r²SCAN with HSE06 band edges run on TaN on GaSb(110) (remark: this method failed a lab check: a barrier's change between two contacts on one III–V crystal; this method failed a lab check: a barrier's change between two nitrides or other such compounds on Si or Ge) finished: Ec − EF at the interface = 0.498 eV, EF − Ev at the interface = 0.0391 eV
r²SCAN with hybrid band edges run on amorphous Hf0.9Lu0.1O1.95 on GaN (remark: a learned potential made the glass; this method failed a lab check: barrier for electrons) finished: electron tunneling barrier = 1.82 eV
r²SCAN+rVV10 with HSE06 band edges run on Ag(001) on Mg2SiO4(100) (olivine structure) finished: Ec − EF at the interface = 3.43 eV
r²SCAN with HSE06 band edges run on Ba/CdS(0001) contact (remark: this method failed a lab check: a barrier's change between two contacts on one III–V crystal; this method failed a lab check: a barrier's change between two nitrides or other such compounds on Si or Ge) finished: Ec − EF at the interface = -0.326 eV, EF − Ev at the interface = 2.49 eV
r²SCAN+rVV10 with HSE06 band edges run on monolayer MoSSe (Se side down) on Pd(110) (remark: this method failed a lab check: a barrier's change between two contacts, against spectra) finished: Ec − EF at the interface = 1.12 eV, EF − Ev at the interface = 0.830 eV
r²SCAN with HSE06 band edges run on Pd/AlAs(110) contact (remark: this method failed a lab check: a barrier's change between two contacts on one III–V crystal; this method failed a lab check: a barrier's change between two nitrides or other such compounds on Si or Ge) finished: Ec − EF at the interface = 1.04 eV, EF − Ev at the interface = 0.958 eV; vs measured: Pd on AlAs: Schottky barrier for electrons = 1 eV (300 K, n-type, highest reported value)
r²SCAN+rVV10 with HSE06 band edges run on Ag(111) on YF₃(010) finished: Ec − EF at the interface = 3.69 eV
r²SCAN with HSE06 band edges run on Pd on CdS(0001) (remark: this method failed a lab check: a barrier's change between two contacts on one III–V crystal; this method failed a lab check: a barrier's change between two nitrides or other such compounds on Si or Ge) finished: Ec − EF at the interface = 0.300 eV, EF − Ev at the interface = 1.86 eV; vs measured: Pd on CdS: Schottky barrier for electrons = 0.62 eV (300 K)
r²SCAN+rVV10 with HSE06 band edges run on hexagonal Zr₅Si₃(101̄0)/cubic HfPdSn(110) interface (remark: this method failed a lab check: a barrier's change between two metals on one substrate) finished: Ec − EF at the interface = 0.364 eV, EF − Ev at the interface = 0.217 eV
r²SCAN+rVV10 with HSE06 band edges run on phosphorene monolayer contacted by Zn(0001) (remark: this method failed a lab check: a barrier's change between two contacts, against spectra) finished: Ec − EF at the interface = 0.324 eV, EF − Ev at the interface = 1.19 eV
r²SCAN+rVV10 with HSE06 band edges run on monolayer MoSSe (Se side down) on HfN(100) (remark: this method failed a lab check: a barrier's change between two contacts, against spectra) finished: Ec − EF at the interface = 0.385 eV, EF − Ev at the interface = 1.56 eV
r²SCAN+rVV10 with HSE06 band edges run on cubic TiRu(110)/cubic ZnS(110) interface (remark: this method failed a lab check: a barrier's change between two metals on one substrate) finished: Ec − EF at the interface = 0.806 eV, EF − Ev at the interface = 2.60 eV
r²SCAN+rVV10 with HSE06 band edges run on perovskite Ti₃AlN(100)/rhombohedral NaInSe₂(101̄4) interface (remark: this method failed a lab check: a barrier's change between two metals on one substrate) finished: Ec − EF at the interface = -0.219 eV, EF − Ev at the interface = 2.00 eV
r²SCAN+rVV10 with HSE06 band edges run on cubic HfC(100)/cubic RbF(100) interface (remark: this method failed a lab check: a barrier's change between two metals on one substrate) finished: Ec − EF at the interface = 2.20 eV, EF − Ev at the interface = 5.55 eV
r²SCAN+rVV10 with HSE06 band edges run on face-centered cubic Ag(111)/tetragonal BaS₃(001) interface, fit 3 (remark: this method failed a lab check: a barrier's change between two metals on one substrate) finished: Ec − EF at the interface = 0.727 eV, EF − Ev at the interface = 1.72 eV
r²SCAN+rVV10 with HSE06 band edges run on Ir(111) on ZrO2(110) (polar orthorhombic hafnia structure) finished: Ec − EF at the interface = 2.63 eV
r²SCAN+rVV10 with HSE06 band edges run on hexagonal Co(101̄1)/orthorhombic AlGaN₂(010) [wurtzite (10-10)] interface (remark: this method failed a lab check: a barrier's change between two metals on one substrate) finished: Ec − EF at the interface = 1.94 eV, EF − Ev at the interface = 2.44 eV
r²SCAN+rVV10 with HSE06 band edges run on monolayer WSSe (S side down) on TiN(110) (remark: this method failed a lab check: a barrier's change between two contacts, against spectra) finished: Ec − EF at the interface = 0.277 eV, EF − Ev at the interface = 1.65 eV
r²SCAN+rVV10 with HSE06 band edges run on Fm-3m Al(111) on R-3c TeO3(0001) (remark: this method failed a lab check: a barrier's change between two metals on one substrate) finished: Ec − EF at the interface = -0.307 eV, EF − Ev at the interface = 3.45 eV
r²SCAN+rVV10 with HSE06 band edges run on Cu(001) on KMgF₃(110) finished: Ec − EF at the interface = 3.19 eV
r²SCAN+rVV10 with HSE06 band edges run on Au(001) on YOF(0001) finished: Ec − EF at the interface = 3.99 eV
r²SCAN+rVV10 with HSE06 band edges run on WSSe monolayer (S side down) contacted by Co(0001) (remark: this method failed a lab check: a barrier's change between two contacts, against spectra) finished: Ec − EF at the interface = 0.576 eV, EF − Ev at the interface = 1.35 eV
r²SCAN+rVV10 with HSE06 band edges run on cubic NbN(100)/B1 MgO(100) interface (remark: this method failed a lab check: a barrier's change between two metals on one substrate) finished: Ec − EF at the interface = 2.84 eV, EF − Ev at the interface = 3.86 eV
r²SCAN+rVV10 with HSE06 band edges run on Fm-3m Al(110) on F-43m BeS(110) (remark: this method failed a lab check: a barrier's change between two metals on one substrate) finished: Ec − EF at the interface = 1.05 eV, EF − Ev at the interface = 3.03 eV
r²SCAN+rVV10 with HSE06 band edges run on cubic ScAl₃(100)/cubic antiperovskite Ca₃PN(100) interface, fit 2 (remark: this method failed a lab check: a barrier's change between two metals on one substrate) finished: Ec − EF at the interface = 1.03 eV, EF − Ev at the interface = 0.588 eV
r²SCAN+rVV10 with HSE06 band edges run on SnS₂ monolayer contacted by Os(0001) (remark: the sheet didn't stay whole; this method failed a lab check: a barrier's change between two contacts, against spectra) finished: Ec − EF at the interface = 0.722 eV, EF − Ev at the interface = 1.74 eV
r²SCAN with HSE06 band edges run on Yb₃Ge₅/Ge(111) contact finished: Ec − EF at the interface = 0.283 eV, EF − Ev at the interface = 0.369 eV
r²SCAN+rVV10 with HSE06 band edges run on Im-3m Nb(100) on P-1 HfZrO4(110) [baddeleyite (110)], fit 4 (remark: this method failed a lab check: a barrier's change between two metals on one substrate) finished: Ec − EF at the interface = 0.982 eV, EF − Ev at the interface = 4.39 eV
r²SCAN+rVV10 with HSE06 band edges run on SnSe monolayer contacted by Sc(101̄0) (remark: the sheet didn't stay whole; this method failed a lab check: a barrier's change between two contacts, against spectra) finished: Ec − EF at the interface = 0.700 eV, EF − Ev at the interface = 0.846 eV
r²SCAN+rVV10 with HSE06 band edges run on face-centered cubic Au(111)/β-BaO₂H₂(001) interface (remark: this method failed a lab check: a barrier's change between two metals on one substrate) finished: Ec − EF at the interface = 4.28 eV, EF − Ev at the interface = 2.20 eV
r²SCAN+rVV10 with HSE06 band edges run on hexagonal Ti₂AlC(0001)/cubic InP(111)B interface (remark: this method failed a lab check: a barrier's change between two metals on one substrate) finished: Ec − EF at the interface = 0.275 eV, EF − Ev at the interface = 1.11 eV
r²SCAN+rVV10 with HSE06 band edges run on ζ-Fe2N-type W₂C(101)/orthorhombic SrV₂O₆(100) interface (remark: this method failed a lab check: a barrier's change between two metals on one substrate) finished: Ec − EF at the interface = 0.498 eV, EF − Ev at the interface = 3.71 eV